{"compound": "NbNi", "space_group": "P4/mmm, No. 123", "system": "(101) surface plane, 13.2 Å thick film", "method": "r²SCAN", "D(E) averaged from about 0.2 eV below to about 0.2 eV above EF [states/eV per atom]": 1.056}
{"compound": "Au6CuAl2", "space_group": "Fmmm", "method": "r²SCAN+SOC", "D(E) averaged from about 0.2 eV below to about 0.2 eV above EF [states/eV per atom]": 0.272}
{"compound": "Cd4SnS4Se", "space_group": "R3m", "method": "LDA", "D(E) averaged from about 0.2 eV below to about 0.2 eV above EF [states/eV per atom]": 0.107}
{"compound": "AgCu2Sn4", "space_group": "R-3m", "system": "(10-11) surface, 11.2 Å film", "method": "SOGGA", "remark": "doubtful", "D(E) averaged from about 0.2 eV below to about 0.2 eV above EF [states/eV per atom]": 0.442}
{"compound": "TiV₅Mn₄", "space_group": "P4/mmm, No. 123", "system": "(110) surface plane, 8.1 Å thick film", "method": "HSE06", "D(E) averaged from about 0.2 eV below to about 0.2 eV above EF [states/eV per atom]": 0.574}
{"compound": "Pt₃Ag₂", "space_group": "I4/mmm, No. 139", "method": "HISS", "D(E) averaged from about 0.2 eV below to about 0.2 eV above EF [states/eV per atom]": 0.701}
{"compound": "Ta₂AuAl", "system": "(110)-oriented slab, around 8 Å in thickness", "method": "GGA-PBEsol", "D(E) averaged from about 0.2 eV below to about 0.2 eV above EF [states/eV per atom]": 0.808}
{"compound": "SrPt2In2", "space_group": "C2/m", "system": "(110) surface, 12.1 Å film", "method": "BEEF-vdW", "D(E) averaged from about 0.2 eV below to about 0.2 eV above EF [states/eV per atom]": 0.493}
{"compound": "ordered W₀.₅Mo₀.₅", "space_group": "Cmme, No. 67", "system": "(010) surface plane, 8.9 Å thick film", "method": "GGA-PBEsol", "D(E) averaged from about 0.2 eV below to about 0.2 eV above EF [states/eV per atom]": 0.800}
{"compound": "RuIr₂Co", "space_group": "P4/mmm, No. 123", "system": "(110) surface plane, 7.5 Å thick film", "method": "optPBE-vdW", "D(E) averaged from about 0.2 eV below to about 0.2 eV above EF [states/eV per atom]": 1.299, "spin polarization near EF [%]": -14.01, "largest single-site spin moment (m_max) [Bohr magnetons]": 1.364}
{"compound": "Sc₄CN", "space_group": "C2/m, No. 12", "system": "(010) surface plane, 4.9 Å thick film", "method": "HSE06", "D(E) averaged from about 0.2 eV below to about 0.2 eV above EF [states/eV per atom]": 0.501}
{"compound": "Co₂Pt", "system": "(001)-oriented slab, ca. 11 Å thick, outermost cobalt exchanged for nickel", "method": "HSE06", "D(E) averaged from about 0.2 eV below to about 0.2 eV above EF [states/eV per atom]": 0.308, "spin polarization near EF [%]": -31.63, "largest single-site spin moment (m_max) [Bohr magnetons]": 2.240}
{"compound": "Sr₂Cu", "space_group": "I4/mmm, No. 139", "system": "(100) surface plane, 9.5 Å thick film", "method": "r²SCAN", "D(E) averaged from about 0.2 eV below to about 0.2 eV above EF [states/eV per atom]": 0.935}
{"compound": "CaPdIn₂", "space_group": "Cmcm, No. 63", "system": "(001) surface plane, 11.6 Å thick film", "method": "HSE06", "D(E) averaged from about 0.2 eV below to about 0.2 eV above EF [states/eV per atom]": 0.442}
{"compound": "Hf₄NiGe", "space_group": "I422, No. 97", "method": "optB86b-vdW", "D(E) averaged from about 0.2 eV below to about 0.2 eV above EF [states/eV per atom]": 1.153}
{"compound": "Y₃Sb₂Se", "space_group": "P-3m1, No. 164", "method": "GGA-PBEsol", "D(E) averaged from about 0.2 eV below to about 0.2 eV above EF [states/eV per atom]": 0.309, "GH [GPa]": 42.04, "E_VRH [GPa]": 105.2, "C11 [GPa]": 122.1, "C12 [GPa]": 35.24, "C13 [GPa]": 53.63}